Simulation summary

At the MACE-MPA-0 (machine-learned potential) level, Ti2InN in R-3m shows a compression modulus of 138 GPa.

At the PET-OMAD-S+D3(BJ) (machine-learned potential) level, Al5PAs2Sb2 in I-4m2 shows a compression modulus of 67 GPa.

At the r2SCAN+rVV10 level, InB3N4 in Cm shows a compression modulus of 154 GPa.

At the PET-OMat-S+D3(BJ) (machine-learned potential) level, Ag3CuAl4Te8 in P-4 shows a compression modulus of 51 GPa.

At the MEAM (force field) level, Pd7Al3 in C2/m shows a compression modulus of 171 GPa.

At the SevenNet-l3i5 (machine-learned potential) level, Co2AgCu3Al2 in R3m shows a compression modulus of 123 GPa.

According to rVV10, fcc argon has a compression modulus of 5 GPa. Measurements on it find a bulk modulus of 2.68 GPa (solid, 0 K).

At the DFT (PBEsol) level, imiterite (Ag2HgS2) in P21/c shows a compression modulus of 67 GPa.

According to PET-OMat-S (machine-learned potential), YFeIn5 in P4/mmm (remark: not the ground state) has a compression modulus of 48 GPa.

At the DFT (PBEsol) level, Zr3Ta5N8 in Amm2 shows a compression modulus of 322 GPa.

According to DFT (PBEsol), Zr3V2C3N2 in I4/mmm has a compression modulus of 261 GPa.

According to DFT (PBEsol), WSi in P213 has a compression modulus of 251 GPa.